Simulation summary

Al at the Σ9 (221)[1-10] symmetric tilt grain boundary in fcc Ir, substituting for Ir 2.4 Å from the boundary plane, one solute atom per 0.89 nm² by r²SCAN (remark: this method missed its lab check) => segregation energy from a substitutional site in bulk Ir (negative if bound) 0.08 eV